First-principles data

crystal	space group	theory	density [g/cm³]	energy above competing phases [meV/atom]	cohesive energy [eV/atom]	states at Fermi level [per eV per atom]
Sn₅SbTe₄	#166	r2SCAN+rVV10	6.62	14	3.23	0.35